{"compound": "O_i in an m-HfO2(001) stack with TiN(111) electrodes on both sides", "system": "in monoclinic HfO2, 7.2 Å from the outermost electrode plane at interface 1, 6.3×10¹³ cm⁻²", "method": "DFT (r2SCAN)", "remark": "one site in one model; the defect moves or rebonds away from this site", "number of Bader electrons that the electrode gains from the defect": -0.38, "Bader charge of the O atom [e]": -1.35, "length of the O atom's shortest bond, to Hf [Å]": 2.06}